Computed values

We ran r2SCAN meta-GGA on Pd5Zn (No. 155) and found that its ε′(633 nm) is -8.4 and its imaginary dielectric function ε2(633 nm) is 20.

We ran r2SCAN meta-GGA on YPd2Ge2 (No. 129) and found that its ε′(633 nm) is -8.0 and its imaginary dielectric function ε2(633 nm) is 12.

When Ca3Pd (No. 62) is calculated with r2SCAN meta-GGA, the ε′(633 nm) is -9.1 and the imaginary dielectric function ε2(633 nm) is 6.8.

When MoCoP2 (No. 62) is calculated with r2SCAN meta-GGA, the ε′(633 nm) is 9.9 and the imaginary dielectric function ε2(633 nm) is 19.

When TiCoPt2 (No. 123) is calculated with r2SCAN meta-GGA, the ε′(633 nm) is 6.4 and the imaginary dielectric function ε2(633 nm) is 42.

We ran r2SCAN meta-GGA on Hf2AuIn (No. 123) and found that its ε′(633 nm) is -4.0 and its imaginary dielectric function ε2(633 nm) is 13.

We ran r2SCAN meta-GGA on Ba2Pd3In6 (No. 189) and found that its ε′(633 nm) is -9.9 and its imaginary dielectric function ε2(633 nm) is 16.

We ran r2SCAN meta-GGA on LaMgCuAg (No. 216) and found that its ε′(633 nm) is -8.5 and its imaginary dielectric function ε2(633 nm) is 16.